the reaction H2* → 2 H* on Mo(321) precovered with 5.4 SiCl per nm², 1.11 nm² cell by r2SCAN+rVV10//rev-vdW-DF2 (remark: not checked against measurements; an adsorbed state may be short-lived; it may split as it lands; the layer is metastable) → surface reaction energy ΔE, each adsorbate in its own cell -1.00 eV
amorphous SiO2 with 4.1 OH per nm², reaction [C2H3O2]* + Hf(NEtMe)4 → NEtMe* + [C2H3O2]Hf(NEtMe)3 (Hf(NEtMe)4 = tetrakis(ethylmethylamido)hafnium) at a full inhibitor layer of acetic acid (bound by AcOH + OH* → C2H3O2* + H2O; 3.4 per nm²), less one molecule per cell,, 1.45 nm² cell by r2SCAN+rVV10 (remark: not checked against measurements; one patch of a glass that a learned potential made; the slab has a lower form) → reaction energy with the products still adsorbed, referenced to the separated reactants -1.61 eV, ΔE, separated reactants → separated products -0.73 eV
Ru(0001) + 4.0 F nm⁻² (terrace), etch step *RuO + *F → RuOF(g) (the Ru is an adatom, and takes F from the terrace), 1.01 nm² cell by RPBE//r2SCAN+rVV10 (remark: not checked against measurements; its electronic state is in doubt; the open-shell product is less sure) → net reaction energy after product desorption 3.17 eV